MgZn4Te5 (I-4) by HSEsol → formation energy from the elements -0.7 eV atom⁻¹
monoclinic BiPb3In (Cm) by PBEsol with the coupling to phonons, with spin-orbit coupling → Sommerfeld constant γ calculated with spin-orbit interaction 16.82 mJ/(mol K²)